First-principles data

Within DFT-PBEsol, monoclinic Zr2Nb2Cr6CoNi [P2/m] (using the Ta2Nb2Cr6CoNi cell parameters) is found to have a near-Fermi-level density of states (DOS, window half-width ≈ 0.4 eV) of 1.209 states/eV per atom.
hexagonal NpI3 [P63/m] was studied in DFT-PBEsol (remark: not the ground state), where its maximum site-projected spin moment equals 3.868 μ_B, its Hill-averaged shear modulus GH equals 14.17 GPa, its Young's modulus (Voigt–Reuss–Hill average) equals 36.27 GPa, its elastic stiffness constant C11 equals 40.39 GPa, its elastic stiffness constant C12 equals 13.86 GPa and its elastic stiffness constant C13 equals 25.78 GPa.